Simulation summary

Calculations on tetragonal Ca4MgO5 (calcium magnesium oxide) (space group I4) (gap: HSE06, wavelength: 589, thickness: 500) with r2SCAN yield a calculated Kane energy parameter of the lowest vertical band-to-band transition of 0.16 eV.
Calculations on BaSb2O6 (space group P-31m) (gap: HSE06, wavelength: 589, thickness: 500) with r2SCAN yield a calculated Kane energy parameter of the lowest vertical band-to-band transition of 0.01 eV.
Calculations on rhombohedral calcium hexafluoroplatinate (CaPtF6) (space group R-3) (gap: HSE06, wavelength: 589, thickness: 500) with r2SCAN yield a calculated Kane energy parameter of the lowest vertical band-to-band transition of 0.00 eV.
With r2SCAN, we obtain for rhombohedral MgInGaO4 (magnesium indium gallium oxide) (space group R3m) (gap: HSE06, wavelength: 589, thickness: 500) a calculated Kane energy parameter of the lowest vertical band-to-band transition of 2.81 eV.
With r2SCAN, we obtain for chalcopyrite silver indium sulfide (gap: HSE06, wavelength: 589, thickness: 500) a calculated Kane energy parameter of the lowest vertical band-to-band transition of 1.73 eV.
With r²SCAN+rVV10, we obtain for sulvanite Cu3NbTe4 (gap: HSE06, wavelength: 589, thickness: 500) a calculated Kane energy parameter of the lowest vertical band-to-band transition of 0.00 eV.
With r²SCAN+rVV10, we obtain for orthorhombic BiAlTe (bismuth aluminum telluride) (space group Pnma) (gap: HSE06, wavelength: 589, thickness: 500) a calculated Kane energy parameter of the lowest vertical band-to-band transition of 0.78 eV.
Calculations on chalcopyrite magnesium silicon arsenide (gap: HSE06, wavelength: 589, thickness: 500) with r2SCAN yield a calculated Kane energy parameter of the lowest vertical band-to-band transition of 0.00 eV.
With r2SCAN, we obtain for rhombohedral magnesium orthotellurate (Mg3TeO6) (space group R-3) (gap: HSE06, wavelength: 589, thickness: 500) a calculated Kane energy parameter of the lowest vertical band-to-band transition of 0.00 eV.
With r2SCAN, we obtain for ilmenite-type manganese metagermanate (gap: HSE06, wavelength: 589, thickness: 500) a calculated Kane energy parameter of the lowest vertical band-to-band transition of 0.12 eV.
Calculations on MgNb2O6 (space group Pbcn) (gap: HSE06, wavelength: 589, thickness: 500) with r2SCAN yield a calculated Kane energy parameter of the lowest vertical band-to-band transition of 0.00 eV.
With r2SCAN, we obtain for orthorhombic Hf2TiO6 (hafnium titanium oxide) (space group Pbcn) (gap: HSE06, wavelength: 589, thickness: 500) a calculated Kane energy parameter of the lowest vertical band-to-band transition of 0.00 eV.
Calculations on MgO (space group Fm-3m) (gap: G0W0, wavelength: 589, thickness: 500) with r2SCAN yield a calculated Kane energy parameter of the lowest vertical band-to-band transition of 12.32 eV.
Calculations on tetragonal Ba2HfS4 (barium hafnium sulfide) (space group I4/mmm) (gap: G0W0, wavelength: 589, thickness: 500) with r2SCAN yield a calculated Kane energy parameter of the lowest vertical band-to-band transition of 0.00 eV.
Calculations on MgCdSe2 (space group P-4m2) (gap: HSE06, wavelength: 589, thickness: 500) with r2SCAN yield a calculated Kane energy parameter of the lowest vertical band-to-band transition of 7.04 eV.
With r²SCAN+U, we obtain for La2FeGaO6 (space group P21/c) (gap: HSE06, wavelength: 589, thickness: 500) a calculated Kane energy parameter of the lowest vertical band-to-band transition of 0.00 eV.